Mg₃NiRh₂In₃ (P6̄2m) by r²SCAN -> states at the Fermi level 0.41 per eV per atom
YPdAg₂ (I4/mmm) by r²SCAN -> formation energy -0.5 eV per atom
AlAsS₃ (C2/m) by r2SCAN+rVV10 -> electron mass (along b) 0.15 m_e, electron mass (at 3° from the normal to the bc plane) 0.89 m_e, electron mass (at 3° from c) 4.6 m_e
LaRuIn4 (Pmma) by r²SCAN -> permittivity at 633 nm (ε1) 0.83, permittivity at 633 nm (ε2) 24
Mg4PtSi2 (R-3m) by r²SCAN -> unscreened plasma energy of free electrons 4.55 eV, least unscreened plasma energy over polarisations 3.96 eV, lowest plasmon 13.55 eV, sunlight absorbed by an opaque piece 49 %, daylight through a 10 nm film 30 %, width of hyperbolic range 0.00 eV
InBi (Immm) by r2SCAN+rVV10 (remark: metallic, and in good metals electrons carry most of the heat) -> bulk over shear modulus 2.26, longitudinal sound speed 2.98 km/s, transverse sound speed 1.57 km/s, mean sound speed 1.76 km/s, Debye temperature 170 K, minimum lattice thermal conductivity 0.36 W/(m K); vs experiment: InBi (B10 tetragonal, P4/nmm): Debye temperature 140 K (calorimetric, low-temperature limit)
Mg₇Zn₂ (P3̄m1) by r²SCAN -> colour CIELAB (L*) 95, colour CIELAB (a*) 0.00, colour CIELAB (b*) -1, colour CIELAB (C*) 1
Cs₂CdBrCl₃ (Immm) by r2SCAN+rVV10 -> electron effective mass 0.51 electron masses